Calculated properties

We ran r2SCAN + T-matrix and Boltzmann transport on C(O) in cassiterite (tin dioxide) (1E20 defects/cm3 of charge +4, C shifted off its lattice site (interstitial-like, adjacent vacancy), phonon scattering by carriers not included) (remark: this method missed its lab check on dopants that give free carriers; the defect's scattering is probably a little low) and found that its average phonon-defect scattering rate at 1.5 THz is 41 ns⁻¹, its average phonon-defect scattering rate at 2 THz is 220 ns⁻¹, its average phonon-defect scattering rate at 3 THz is 220 ns⁻¹, its average phonon-defect scattering rate at 4 THz is 170 ns⁻¹, its average phonon-defect scattering rate at 6 THz is 200 ns⁻¹ and its average phonon-defect scattering rate at 8 THz is 200 ns⁻¹.